Crystal & Space group & Functional & Volume [Å³/atom] \\
\hline
La3Mg3Ni2Zn & No. 189 & GGA-PBEsol & 22 \\
Hf5Pb2H4 & I4/mmm & r²SCAN & 17 \\
LaTa2Ru3 & No. 139 & r²SCAN & 18 \\
Gd3Lu4ScH8O8 & No. 1 & r²SCAN & 13 \\
Zr2NiGe2PS & P4/nmm & r²SCAN & 16 \\
Sc2SbSe & No. 227 & r²SCAN & 23 \\
KLiF2 & No. 63 & r²SCAN & 14 \\
Pb3BiTe4 & No. 221 & r²SCAN+rVV10 & 34 \\
Sc16PoTe8S15 & No. 35 & HSE & 25 \\
Sr4GeSi3O8(OH)8 & No. 3 & r²SCAN & 11 \\
Ca2Al2Ge2Te & No. 186 & r²SCAN & 25 \\
HoCuIn & No. 189 & r²SCAN & 20 \\
Zn4In3Ge4Te12 & No. 156 & r²SCAN+rVV10 & 28 \\
Sr2AlO3F & No. 129 & r²SCAN+rVV10 & 13 \\
TiAl2Ge & No. 139 & r²SCAN & 15 \\
TlBa2InO5 & No. 46 & r²SCAN & 17 \\